Computed values

When orthorhombic Y4CCl6 in Pbam is calculated with r2SCAN+rVV10, the plasma frequency is 1.97 eV, the rms Fermi velocity is 3.63 ×10⁵ m/s, the resistivity times mean free path is 48.1 ×10⁻¹⁶ Ω m², the lowest plasma frequency is 0.70 eV, the highest plasma frequency is 3.26 eV and the resistivity times mean free path along best axis is 18.5 ×10⁻¹⁶ Ω m².